Calculated properties

GeSi$_4$C$_5$ (No. 160) was studied in GFN1-xTB (tight binding), where its calculated smallest valence-to-conduction band gap at the same k-point equals 3.340 eV. A 2D sheet of AsSbSeTe$_2$ was studied in r2SCAN, where its calculated smallest valence-to-conduction band gap at the same k-point equals 0.950 eV.